Simulation summary

cyclic adsorbate cyclo[C(CHCH2)CHCHCHCHCH] on a Mo(110) slab / RPBE//rev-vdW-DF2 (remark: the same calculation in rev-vdW-DF2 missed its lab check on binding energies) / harmonic free energy of adsorption at 10 Pa (200 °C): -0.45 eV / harmonic free energy of adsorption at 10 Pa (300 °C): -0.13 eV / harmonic free energy of adsorption at 10 Pa (400 °C): 0.19 eV